Computed values

[HSEsol] monoclinic potassium gold telluride (KAuTe2) [P2/c, #13]: theoretical direct band gap = 0.72 eV, theoretical density = 5.49 g/cm³, decomposition energy ΔEd (compound minus competing phases) = 61 meV per atom
[hybrid DFT (HSE06)] trigonal intermetallic RaSr2Bi2 [P-3m1, #164]: theoretical bandgap energy = 1.29 eV
[r²SCAN+rVV10] orthorhombic lithium rhodium ruthenium iodide (LiRhRuI6) [Fdd2, #43]: net spin moment = 0.00 μB/atom
[DFT-PBE] Sc5B4N3 [P-3m1]: G = 170 GPa, Young's modulus = 394 GPa